Within DFT (r2SCAN), LaNiAgGa (space group No. 160) (keeping the LaNiCuGa lattice) is found to have an avg. NN distance rNN of 2.630 angstrom and a mean Ag-site bond distance (CN = 10) of 2.823 angstrom.
ordered InAs0.4Sb0.6 (space group No. 160) (under biaxial strain of +1.5% in the (11-20) plane, other dimensions fixed) was studied in DFT (r2SCAN), where its avg. NN distance rNN equals 2.756 angstrom, its d_min(In–first shell) equals 2.674 angstrom and its largest In–ligand distance in the first coordination shell equals 2.879 angstrom.